DD-PBE0 on HSE06 geometries gives a Tc-for-Al substitution in wurtzite aluminium nitride (charge +2, spin 1, about C3v symmetry, nucleus: Al with 4 N at 1.87 to 1.96 Å, 3.19 Å from the atom with the most spin, mean of 3 alike) (remark: the isotropic part lacks core polarization) an isotropic hyperfine parameter a for ²⁷Al of 6.01 MHz and a ²⁷Al anisotropic hyperfine constant b (A∥ = a + 2b) of 1.34 MHz.

r²SCAN gives an O atom (bonded to 1 In and 2 Ga; 1.86 Å from the defect) at an O vacancy holding two H (charge +2; as one H on metal and a hydroxyl; the missing O was bonded to 2 Ga; nearest metals Ga at 1.8 Å, Ga at 2.0 Å, Ga at 2.7 Å, In at 3.3 Å and In at 3.5 Å) in amorphous In-Ga oxide (In:Ga = 1:2) (remark: not checked against measurements; a learned potential made the glass; without the cell's charged background, about 0.2 eV higher per unit of positive charge; with the core hole its sign may differ) an initial-state ΔBE(O 1s) vs. the O mean in the defect-free film of 0.61 eV and a change in the atom's initial-state O 1s binding energy on introducing the defect of 0.60 eV.

LAK on r2SCAN geometries predicts that Se-doped 3C-SiC (F-43m) with 3.12% of the C sites substituted (1.5×10²¹ cm⁻³) (periodic array of neutral dopants, at the undoped r2SCAN lattice, no spin-orbit coupling) (remark: not checked against measurements) has a shift of the lowest split CBM level upon doping of -0.817 eV, a lowest-sublevel spectral weight of the split conduction band minimum (CBM) of 32 %, an energy shift on doping of the second-lowest component of the split conduction band minimum of -0.003 eV and an unfolding weight of the second CBM sublevel in order of increasing energy of 66 %.

RPBE//rev-vdW-DF2 predicts that the decomposition of SiCl₂* to SiCl* + Cl* over silicon-terminated Mo₃Si(110) with preadsorbed carbon (8.9 atoms/nm²) (1.35 nm² cell) (remark: the saddle has no imaginary mode on a rigid slab; the surface itself rearranges; may include a further rebuilding of the surface; any barrier to entering the layer is left out) has a transition-state energy relative to the gas-phase reactant of -0.75 eV.

r2SCAN+rVV10 gives a free-standing (001) film of 6 cation layers cut from polar orthorhombic (Pca21) ZrO2 (polar axis c, with 1 × (O²⁻ added on the positive face and O²⁻ taken off on the negative face) per 27 Å² cell, faces named by its polarization as cut) (remark: not checked against measurements; the film left that phase as it relaxed, and what it became depends on the search) a surface excess stress per side of the slab, parallel to the 5.06 Å cell axis (negative if compressive) of 0.82 N/m, an excess stress per surface transverse to the 5.06 Å cell edge (positive values tensile) of 4.56 N/m and a magnitude of the excess shear force per unit length per face along the 5.06 Å cell edge of 5.12 N/m.

HSE predicts that the complex formed by interstitial F and a Ga-for-Si substitution in 4H-carborundum (in its lowest form at each charge) (remark: the pair may not be bound; not checked against measurements) has a minimum eigenvalue of the elastic dipole tensor P(q = -2), electron chemical potential at the VBM (positive for a defect that expands the host) of 16.0 eV, an elastic dipole P_mid (intermediate eigenvalue, positive for outward expansion of the crystal), charge -2, EF = VBM of 17.6 eV and a highest principal component of the elastic dipole tensor, P_max (charge state -2, Fermi level at the valence band maximum, positive for expansion of the host) of 25.1 eV.

ωB97M-V//ωB97X-D3(BJ) predicts that the gas-phase dissociative ionization e⁻ + LaEt3 → LaEt2⁺ + C2H5 + 2 e⁻ (remark: not checked against measurements) has an Eth (thermochemical, 0 K) of 7.35 eV.

GGA-PBEsol predicts that polar orthorhombic (Pca21) Hf₀.₂₅Zr₀.₇₅O₂ with Si on 3.12% of the cation sites (stress-free, one quasi-random Zr24Hf7SiO64 cell, uniform polarization reversal with the polar and spacer layers swapping roles) (remark: not checked against measurements; another path to the same state is lower) has a transition-state energy for polarization switching, relative to the initial polar state of 77.3 meV per formula unit.

HISS + transition-state theory with a kT/h prefactor predicts that an intact Si–O bond near the interface of HfO₂/SiO₂ on Si₀.₇₅Ge₀.₂₅(001) strained to match Si (0.5 Å into the amorphous SiO2 from interface 1, the upper (001) face of Si0.75Ge0.25 against SiO2, total charge 0, reaction: Si-O + HCl → Si-Cl + H-O) (remark: one path at one site in one model; an end point may not be fully relaxed; not checked against measurements) has a log10 of the forward rate constant (s⁻¹) from the ZPE-corrected barrier at 125 °C of 3.1, a log10 of the forward rate constant (s⁻¹) from the ZPE-corrected barrier at 400 °C of 7.3, a log10 of the reverse-reaction rate per second with zero-point vibrational energy correction, 125 °C of 3.0 and a log10 of the reverse-reaction rate per second with zero-point vibrational energy correction, 400 °C of 7.3.

r2SCAN on r2SCAN+rVV10 geometries gives a surface O atom (bonded to Si, and to Zr of the adsorbate; 0.4 Å below the adsorbate-free surface's top heavy atom) beside the adsorbed product of the step O-Zr(NMe2)3* + O → O-Zr(NMe2)2(NMeCH2)* + OH (earlier: Zr(NMe2)4 binds at O-H and loses NMe2 as HNMe2) on (101)-oriented α-cristobalite SiO₂ with a single-silanol surface concentration of 4.9 × 10¹⁴ cm⁻² (coverage 0.61 per nm²) (remark: the product may have lower forms) a ground-state q_Bader(O) of -1.50 e and a Bader charge on O in the core-hole state, including the charge of the hole of -0.85 e.

r2SCAN+rVV10 gives hexafluoroacetylacetone (enol) adsorbed on hydroxylated wurtzite ZnO(0001), with 5.6 bridging OH per nm² (coverage 0.92 per nm², intact) (remark: not checked against measurements; the slab has an unscreened polarization field; a bond of the surface opens) an adsorption energy (negative if bound) of -2.50 eV.

DD-PBE0 on HSE06 geometries predicts that the complex formed by interstitial Cu and a Sr-for-Hf substitution in m-hafnium dioxide (charge 0, spin 1/2, about C1 symmetry) has a total spin-up minus spin-down population of the Cu atoms of 0.62 electrons, a total spin-up minus spin-down population of the Hf atoms of -0.01 electrons, a total spin-up minus spin-down population of the O atoms of 0.39 electrons and a total spin-up minus spin-down population of the Sr atoms of 0.00 electrons.